Simulation summary

Calculations on 4H-SiC (space group P6₃mc) in which Ge replaces 2.78% of the Si atoms (1.3×10²¹ cm⁻³) (periodic array of neutral dopants, site beside 4 C (hexagonal), at the undoped r2SCAN lattice, site symmetry 3m) with r²SCAN (remark: not checked against measurements; another form is close in energy, and other methods may prefer it) yield a mean nearest-neighbour distance of germanium of 1.956 Å, a shortest Ge nearest-neighbor distance of 1.953 Å, a longest first-neighbour distance around the germanium atom of 1.965 Å, a Ge offset from the regular lattice position of 0.00 Å, an average distance from the original host atom to its nearest neighbors before substitution of 1.888 Å and a mean stress-free linear lattice strain of 0.138 %. Calculations on the R3m phase of InGaZnO₄ with germanium impurities occupying 6.25% of the indium lattice sites (7.7×10²⁰ per cm³) (crystal with Ga and Zn in separate layers, periodic array of neutral dopants, at the undoped r2SCAN lattice, site symmetry 3m) with r²SCAN (remark: not checked against measurements) yield a mean nearest-neighbour distance of germanium of 1.965 Å, a shortest Ge nearest-neighbor distance of 1.956 Å, a longest first-neighbour distance around the germanium atom of 1.975 Å, a Ge offset from the regular lattice position of 0.00 Å and an average distance from the original host atom to its nearest neighbors before substitution of 2.188 Å. Calculations on germanium-doped InP (F-43m) with a dopant concentration of 3.1×10²⁰ atoms/cm³ (1.56% of the phosphorus replaced) (neutral dopants periodically arranged on sites of -43m symmetry, undoped lattice constants from r2SCAN+rVV10) with r²SCAN (remark: not checked against measurements) yield a mean nearest-neighbour distance of germanium of 2.571 Å, a Ge offset from the regular lattice position of 0.00 Å and an average distance from the original host atom to its nearest neighbors before substitution of 2.549 Å. With r²SCAN, we obtain for InGaZnO4 (R3m) with Ge on 6.25% of the Ga sites (7.7×10²⁰ cm⁻³) (crystal with Ga and Zn in separate layers, periodic array of neutral dopants, at the undoped r2SCAN lattice, site symmetry 3m) (remark: not checked against measurements) a mean nearest-neighbour distance of germanium of 1.858 Å, a shortest Ge nearest-neighbor distance of 1.833 Å, a longest first-neighbour distance around the germanium atom of 1.906 Å, a Ge offset from the regular lattice position of 0.01 Å and an average distance from the original host atom to its nearest neighbors before substitution of 1.932 Å.